Computed values

- Cd2HgS2Se (space group P3m1), In substituting for Hg, 1 in 4: DFT-PBE (remark: doubtful) substitution energy E_sub -0.48 eV
- ordered AlP₀.₆As₀.₄ (space group No. 160), Sb_As center (site 1 of 2), 1 of 6 replaced: r2SCAN+rVV10 calculated largest E_g near the Fermi energy 1.248 eV, calculated highest occupied to lowest unoccupied eigenvalue gap 1.248 eV
- 1T-HfSe₂: PBE+D3(BJ) unit cell dimension a 3.720 Å, c lattice constant 6.085 Å, theoretical density 7.659 g cm⁻³, avg. NN distance r_NN 2.670 Å, mean layer spacing 6.085 Å [experiment: a = 3.748, c = 6.159 Å (octahedral coordination), density 7.46 g/cm³]
- CdZn₂S₂Se (space group No. 44), (1 0 0) face, d_slab = 4.0 Å: SevenNet-0 (machine-learned potential) specific surface energy 0.27 J m-2
- Al2InGaO6 (space group R3): DFT (LDA) (remark: doubtful: it includes the strain energy of another functional's geometry) mixing energy relative to AlInO₃ and AlGaO₃ in the R3c structure 17.06 meV/atom
- InGa3Se4 (space group P3m1): PBE+D3(BJ) unit cell dimension a 3.839 Å, c lattice constant 16.05 Å
- YNbPd (space group No. 107), (1 1 0) face, d_slab = 4.6 Å: DFT-PBEsol avg. NN distance r_NN 2.631 Å, distance between the top and bottom atomic planes of the slab 3.065 Å, minimum nearest-neighbour distance 2.536 Å
- HfSi₅C₆ (space group No. 6), B_C center (site 2 of 6), 1 of 12 replaced: DFT-HSE06 (remark: doubtful) total spin magnetic moment of the cell 0.250 Bohr magnetons, largest atomic spin magnetic moment 0.061 Bohr magnetons
- NbMoS₄ (space group No. 12): DFT (LDA) formation energy from the elements -1.23 eV atom⁻¹
- TaMo₄ (space group No. 166), (0001) face, d_slab = 18.2 Å: DFT-PBEsol density of states within about 0.2 eV of the Fermi energy 0.680 states/eV per atom
- PtCoO₂ (space group No. 166), Fe_Co center, 1 of 7 replaced: DFT-PBEsol unit cell dimension a 2.805 Å, c lattice constant 17.79 Å, mean distance between the dopant and its 6 nearest neighbours 1.894 Å, ΔV/V (per-atom volumes) 0.135 %
- Ta2WRu (space group P4/mmm), (110) surface, 9.0 Å film: WC density of states within about 0.2 eV of the Fermi energy 0.854 states/eV per atom
- ordered Sn₀.₂₅Si₀.₇₅ (space group No. 42), (0 1 0) face, slab thickness 4.8 Å, H-passivated: DFT-PBEsol ionisation energy 4.96 eV
- LaIr₃B₂ (space group No. 191), V_B⁰ center, 36 atoms per supercell: r2SCAN+rVV10 density of states within about 0.4 eV of the Fermi energy 0.364 states/eV per atom
- Sc₄AlInN₆ (space group No. 65), (0 1 0) face, d_slab = 20.2 Å: DFT-PBEsol (remark: doubtful: it includes the strain energy of another functional's geometry) specific surface energy 1.16 J m-2
- HfO2, (001) film, about 8 Å thick, with V for the outermost Hf: DFT-PBE largest atomic spin magnetic moment 0.920 Bohr magnetons